First-principles data

- AlNi3Sn (No. 62): r2SCAN atomic volume 14 Å^3/atom
- FeIn2SSe3 (No. 1): r2SCAN+rVV10 atomic volume 25 Å^3/atom
- ordered Cs0.5K0.5P (No. 19): r2SCAN+rVV10 atomic volume 31 Å^3/atom
- Cl9Ga2KTe6 (No. 1): r2SCAN+rVV10 atomic volume 33 Å^3/atom
- La2InAl (Fm-3m): r2SCAN atomic volume 29 Å^3/atom
- CGa3 (No. 5): r2SCAN atomic volume 16 Å^3/atom
- MoNi2O5 (No. 141): r2SCAN atomic volume 12 Å^3/atom
- CoSnWO6 (P2): r2SCAN+U+rVV10 atomic volume 11 Å^3/atom
- Au3O3Y (No. 12): r2SCAN atomic volume 15 Å^3/atom
- HfFe2Co2Al8 (C2/m): r2SCAN atomic volume 14 Å^3/atom
- GaO5ScSi (No. 62): r2SCAN atomic volume 12 Å^3/atom
- B10Ba5GeO30Ti4 (No. 167): r2SCAN+rVV10 atomic volume 12 Å^3/atom
- NbMn3Os (P21): r2SCAN atomic volume 16 Å^3/atom
- As2BaCaPt (No. 62): r2SCAN atomic volume 25 Å^3/atom
- Ge2La2N5V (No. 9), NM calculation: r2SCAN atomic volume 16 Å^3/atom
- CrNbO6Y (No. 33): r2SCAN+U atomic volume 11 Å^3/atom
- MgO3Te (No. 36): r2SCAN+rVV10 atomic volume 15 Å^3/atom
- CaO5Sc2Sr (No. 11): r2SCAN atomic volume 13 Å^3/atom
- LaTi7O12 (P1): r2SCAN+U atomic volume 11 Å^3/atom
- Cu4MgRh3O8 (R-3m): r2SCAN atomic volume 12 Å^3/atom
- ordered Bi2Te2.5Se0.5 (No. 10): rev-vdW-DF2 atomic volume 34 Å^3/atom
- Fe5V3Zn2 (No. 129): r2SCAN atomic volume 13 Å^3/atom
- InSi6 (No. 63): r2SCAN atomic volume 19 Å^3/atom
- C2CrMgN2Y2 (No. 194): PBEsol atomic volume 12 Å^3/atom